Computed values

HSE06 hybrid DFT gives orthorhombic FeGaN2 (Pna2_1) a calculated Eg (direct) of 3.28 eV.
r2SCAN+rVV10 predicts that the (001) surface of GeIrSe (P21/c) has a surface energy per unit area of 1.27 J/m².
r2SCAN meta-GGA predicts that orthorhombic La2BeO4 (Pnma) has a G of 47 GPa and a Young modulus of 124 GPa.
rev-vdW-DF2 predicts that monoclinic Zr2As3Se7 (P2_1/m) (non-spin-polarized) has a cell volume per atom of 24.7 Å³ per atom.